With ωB97M(2)//PBE0-D3(BJ), we obtain for the gas-phase reaction Si(NMe2)(OH)3 → Si(OH)3 + NMe2 (remark: not checked against measurements) a bond dissociation enthalpy at 298 K of 432.3 kJ/mol. Calculations on the gas-phase reaction TeH(vinyl) → TeH + vinyl with ωB97M(2)//PBE0-D3(BJ) (remark: not checked against measurements; spin-orbit coupling is treated only roughly) yield a bond dissociation enthalpy at 298 K of 260.6 kJ/mol. With PBE0-D3(BJ), we obtain for the gas-phase reaction HfCp2(OMe)2 → HfCp2(OMe) + OMe (remark: not checked against measurements) a bond dissociation enthalpy at 298 K of 392.5 kJ/mol and a reaction entropy at 298 K and 1 bar of 174 J/(mol K). Calculations on the gas-phase reaction Ga(OH)3 → Ga(OH)2 + OH with ωB97M-V//PBE0-D3(BJ) (remark: not checked against measurements) yield a bond dissociation enthalpy at 298 K of 419.9 kJ/mol, a Gibbs energy of reaction at 298 K and 1 bar of 373 kJ/mol, a Gibbs energy of reaction at 500 K and 1 bar of 340 kJ/mol and a Gibbs energy of reaction at 700 K and 1 bar of 308 kJ/mol. Calculations on the gas-phase reaction YBr2 → YBr + Br with PBE0-D3(BJ) (remark: not checked against measurements) yield a bond dissociation enthalpy at 298 K of 431.7 kJ/mol and a reaction entropy at 298 K and 1 bar of 100 J/(mol K). Calculations on the gas-phase reaction ZrCl2(NH2)2 → ZrCl(NH2)2 + Cl with r2SCAN-D4//PBE0-D3(BJ) (remark: not checked against measurements) yield a bond dissociation enthalpy at 298 K of 495.0 kJ/mol. Calculations on the gas-phase reaction Li(NH2) → Li + NH2 with r2SCAN-D4//PBE0-D3(BJ) (remark: not checked against measurements) yield a bond dissociation enthalpy at 298 K of 281.9 kJ/mol. With ωB97M-V//PBE0-D3(BJ), we obtain for the gas-phase reaction SbCl2(NHtBu) → SbCl2 + NHtBu (remark: not checked against measurements) a bond dissociation enthalpy at 298 K of 262.5 kJ/mol, a Gibbs energy of reaction at 298 K and 1 bar of 206 kJ/mol, a Gibbs energy of reaction at 500 K and 1 bar of 166 kJ/mol and a Gibbs energy of reaction at 700 K and 1 bar of 126 kJ/mol.